Computed values

We ran HSE on PbPu(HF₂)₂F₄ (C2/m, No. 12) and found that its calculated energy band gap is 3.27 eV.

We ran r²SCAN+U on CaNiMnO(PO₄)₂ (Pnma, No. 62) and found that its calculated energy band gap is 0.98 eV.

We ran r²SCAN on ScAgInSn (Pmmm, No. 47) and found that its calculated energy band gap is 0.00 eV.

We ran HSE on MgSnGe₂Cl₈ (P1̄, No. 2) and found that its calculated energy band gap is 3.63 eV.

We ran GW (G0W0@HSE06) on Sc2Te3 (Fddd) and found that its calculated energy band gap is 1.06 eV.

We ran r²SCAN+rVV10 on K₃Ho₃PaS₈ (R3̄m, No. 166) (remark: 4f levels left out) and found that its calculated energy band gap is 0.57 eV.

We ran HSE on NaCaVO₄ (Cmcm, No. 63) and found that its calculated energy band gap is 5.32 eV.

When rutile NiF₂ (P4₂/mnm, No. 136) is calculated with GW (G0W0@r²SCAN), the calculated energy band gap is 6.52 eV. Measurements on it find a band gap of 9.0 eV.

We ran r²SCAN on CeCdV2O8 (I-4m2) and found that its calculated energy band gap is 1.97 eV.

When Ti5Fe4Co (P4/mmm) is calculated with r²SCAN, the calculated energy band gap is 0.00 eV.

We ran HSE on Rb₂NaNpSe₄ (P2/m, No. 10) and found that its calculated energy band gap is 0.87 eV.

When BaY₄Zn₅ (P4/mmm, No. 123) is calculated with r²SCAN, the calculated energy band gap is 0.00 eV.

We ran HSE on K₃Ca₂NpO₆ (C2/m, No. 12) and found that its calculated energy band gap is 3.12 eV.

When Sc6Al2ON (Fm-3m) is calculated with r²SCAN, the calculated energy band gap is 0.00 eV.

When Tl₂PO₃ (Pbca, No. 61) is calculated with HSE, the calculated energy band gap is 3.45 eV.

We ran HSE on Tl₃Cu₂MgF₉ (P4/mmm, No. 123) and found that its calculated energy band gap is 1.84 eV.